Crystal, Symmetry, Theory, Result
monoclinic SrMgPaN3, P21/m, r²SCAN, b-axis hole effective mass 0.91 m0; effective hole mass along the crystallographic c axis 3.8 m0; m_h* normal to the bc plane 14 m0
monoclinic C14H12CdN6O2S2, P21/c, r2SCAN+rVV10, effective hole mass along the crystallographic c axis 4.0 m0; b-axis hole effective mass 25 m0
monoclinic C16H14CoN8, P21/c, r2SCAN+rVV10, effective hole mass along the crystallographic c axis 1.1 m0
monoclinic Rb3BiCd2O6, C2/m, r²SCAN, effective mass of holes at 13° to the a-axis 2.0 m0; b-axis hole effective mass 5.4 m0; hole effective mass at 13° from the normal to the ab plane 6.5 m0
tetragonal Nb2Ir2InBi, I-42d, r²SCAN, ab-plane hole mass 0.36 m0; effective hole mass along the crystallographic c axis 1.1 m0
rhombohedral BaNiCo3O8, R-3m, r2SCAN+U, ab-plane hole mass 0.50 m0; effective hole mass along the crystallographic c axis 2.2 m0
monoclinic Tl3AgTe2, P21/c, r2SCAN+rVV10, hole effective mass at 17° from the a* axis 0.52 m0; hole effective mass at 17 degrees from the crystallographic c direction 0.57 m0; b-axis hole effective mass 1.4 m0
triclinic KSn2MoF8, P-1, r2SCAN+U, hole effective mass at 8 degrees from the crystallographic c direction 1.3 m0; hole effective mass at 19° from the a* axis 1.8 m0; hole effective mass at 22° from the b axis 9.3 m0
K2Na3InO4, Pnnm, r²SCAN, b-axis hole effective mass 4.6 m0; effective hole mass along the crystallographic c axis 6.0 m0; a-axis hole effective mass 16 m0
monoclinic SrLa2PtO6, P21/c, r²SCAN, hole effective mass at 15 degrees from the crystallographic c direction 2.9 m0; b-axis hole effective mass 3.1 m0; hole effective mass at 15° from the a* axis 3.8 m0
rhombohedral Pb2SeI2, R-3m, r2SCAN+rVV10, ab-plane hole mass 0.37 m0; effective hole mass along the crystallographic c axis 0.72 m0
triclinic C9H13ClNO2P, P-1, r2SCAN+rVV10, b-axis hole effective mass 3.8 m0